DFT results

Tl2CeCu2S4 (C2/m) was studied in r²SCAN, where its energy separation between the two highest valence bands equals 0.15 eV.
K3SrPu2O9 (Cm) was studied in r²SCAN, where its m_e*[010] equals 3.1 m_e and its electron effective mass along the a axis equals 5.5 m_e.